DFT results

| Formula | Space group | Case | Functional | E_surf [J/m^2] |
|---|---|---|---|---|
| orthorhombic GaNbO4 (010) | Cmmm | 13.4 Å film | MACE-MPA-0 (machine-learned potential) | 0.3 |